The neutral point defect V<sub>F</sub> (next to 2 Li and 2 Mn) in Li<sub>2</sub>MnF<sub>5</sub> in C2/c (periodic cell with 32 atoms) was studied in DD-r2SCANH, where its computed gap between filled and empty levels equals 3.082 eV, its net spin moment of the cell equals 1 μB and its largest spin moment on one atom equals 4.301 μB. A (010)-oriented surface of PdNiAu<sub>2</sub>Sn<sub>6</sub> in P2<sub>1</sub>/c (12.8 Å thick) was studied in DFT-r2SCAN, where its density of states within about 0.2 eV of the Fermi level equals 0.389 states/eV per atom. A neutral Se vacancy (site 2 of 4) in Ga3AlSe4 in P63mc (48-atom cell) was studied in r2SCAN+D3(BJ), where its mean outward shift of the defect site's first shell of neighbours equals -0.325 Å and its largest shift of a host atom equals 0.326 Å. A (010)-oriented surface of YRuSi in Pnma (6.4 Å thick) was studied in BEEF-vdW, where its density of states within about 0.2 eV of the Fermi level equals 0.795 states/eV per atom. Within MACE-MPA-0 (machine-learned potential), a (11-20)-oriented surface of ordered ScTe<sub>0.5</sub>S<sub>0.5</sub> in P6<sub>3</sub>/mmc (7.6 Å thick) is found to have a surface energy of 0.77 J/m². Within HISS, the point defect Bi<sub>Sn</sub> in Sc<sub>4</sub>RuRh<sub>2</sub>Sn in R-3m (1/4 substitution) is found to have a density of states within about 0.4 eV of the Fermi level of 0.323 states/eV per atom. Within TPSS, the neutral point defect V<sub>Al</sub> (site 5 of 6) in ordered Sc<sub>0.125</sub>Ga<sub>0.125</sub>Al<sub>0.75</sub>N in Pm (periodic cell with 32 atoms) is found to have a computed widest gap near the Fermi level of 1.956 eV and a computed gap between filled and empty levels of 0.412 eV. Within DFT-PBEsol, the neutral point defect V<sub>Y</sub> (next to 4 Ga and 3 Pd) in Y<sub>2</sub>PdGa in P2<sub>1</sub>/m (periodic cell with 32 atoms) is found to have a density of states within about 0.4 eV of the Fermi level of 0.725 states/eV per atom. The point defect In<sub>Ga</sub> in LaAuGa<sub>2</sub> in R-3m (1/16 substitution) was studied in DFT-r2SCAN, where its density of states within about 0.4 eV of the Fermi level equals 0.434 states/eV per atom. The point defect Te<sub>S</sub> (next to 2 Hf and 1 Zr) in a sheet of ordered Hf<sub>0.75</sub>Zr<sub>0.25</sub>S<sub>2</sub> (1/24 substitution) was studied in WC, where its ionization energy equals 6.18 eV. A 2D slab of NpSeO<sub>5</sub> in P2<sub>1</sub>/m (number of layers: 1) was studied in rVV10 (remark: doubtful: the cells may be in different spin or electronic states, so their differences needn't come from the stated change), where its cleavage energy equals 0.50 J/m². The neutral point defect V<sub>F</sub> in NaSrGaF<sub>6</sub> in P312 (27-atom cell, chemical potentials of the pure elements) was studied in SevenNet-0+D3(BJ) (machine-learned potential), where its formation energy equals 5.16 eV. Within r2SCAN+D3(BJ), Nb3SeS in Cmcm is found to have a density of states within about 0.4 eV of the Fermi level of 0.512 states/eV per atom. Within PBEsol+DMFT, a (010)-oriented surface of MoCS in Cmc2<sub>1</sub> (5.0 Å thick) is found to have a largest lasting moment of a d shell in the paramagnet of 0.109 μB and a largest instantaneous moment of a d shell of 1.744 μB. Al<sub>6</sub>As<sub>5</sub>Sb in P3m1 was studied in DFT-r2SCAN, where its lattice constant a equals 4.074 Å and its lattice constant c equals 19.97 Å. Within PET-OMAD-S (machine-learned potential), NbIr2Cu in I4/mmm is found to have a volume of 14.2 Å³ per atom.